crystal	symmetry	functional	result
CeRu3B2	P6/mmm	r²SCAN	plasma frequency 3.94 eV; rms Fermi velocity 3.65 ×10⁵ m/s; resistivity times mean free path 12.5 ×10⁻¹⁶ Ω m²; lowest plasma frequency 3.21 eV; highest plasma frequency 5.09 eV; resistivity times mean free path along best axis 8.04 ×10⁻¹⁶ Ω m²
FePdPtZn	I-4m2	r²SCAN	plasma frequency 5.51 eV; rms Fermi velocity 7.19 ×10⁵ m/s; resistivity times mean free path 16.4 ×10⁻¹⁶ Ω m²; lowest plasma frequency 4.94 eV; highest plasma frequency 6.50 eV; resistivity times mean free path along best axis 13.3 ×10⁻¹⁶ Ω m²
V4ZnC2Sb	P-6m2	r²SCAN	plasma frequency 2.18 eV; rms Fermi velocity 2.24 ×10⁵ m/s; resistivity times mean free path 25.7 ×10⁻¹⁶ Ω m²; lowest plasma frequency 1.67 eV; highest plasma frequency 2.40 eV; resistivity times mean free path along best axis 21.8 ×10⁻¹⁶ Ω m²
Sc4InN2S	P-6m2	r²SCAN	plasma frequency 3.63 eV; rms Fermi velocity 4.18 ×10⁵ m/s; resistivity times mean free path 16.5 ×10⁻¹⁶ Ω m²; lowest plasma frequency 1.02 eV; highest plasma frequency 4.39 eV; resistivity times mean free path along best axis 11.3 ×10⁻¹⁶ Ω m²
BiSn2Te3	Immm	r²SCAN+rVV10	plasma frequency 4.93 eV; rms Fermi velocity 8.69 ×10⁵ m/s; resistivity times mean free path 19.6 ×10⁻¹⁶ Ω m²; lowest plasma frequency 3.69 eV; highest plasma frequency 5.71 eV; resistivity times mean free path along best axis 14.0 ×10⁻¹⁶ Ω m²
Ba2AgAs3	Fmmm	r²SCAN+rVV10	plasma frequency 2.39 eV; rms Fermi velocity 4.68 ×10⁵ m/s; resistivity times mean free path 42.9 ×10⁻¹⁶ Ω m²; lowest plasma frequency 1.24 eV; highest plasma frequency 3.07 eV; resistivity times mean free path along best axis 28.2 ×10⁻¹⁶ Ω m²
HfZrSi2	Pmn2_1	r²SCAN	plasma frequency 2.82 eV; rms Fermi velocity 5.08 ×10⁵ m/s; resistivity times mean free path 32.6 ×10⁻¹⁶ Ω m²; lowest plasma frequency 2.79 eV; highest plasma frequency 2.86 eV; resistivity times mean free path along best axis 30.5 ×10⁻¹⁶ Ω m²
NiIrP	F-43m	r²SCAN	plasma frequency 6.05 eV; rms Fermi velocity 6.07 ×10⁵ m/s; resistivity times mean free path 9.42 ×10⁻¹⁶ Ω m²